crystal & space group & theory & density of states within about 0.4 eV of the Fermi energy [states/eV per atom] & highest spin magnetic moment among all atomic sites [μ_B] & maximum absolute m_orb over all atomic sites [μ_B] \\
\hline
Fe₄Co₂PtNi₉ & #47 & PBEsol+SOC & 0.866 & 2.853 & 0.080 \\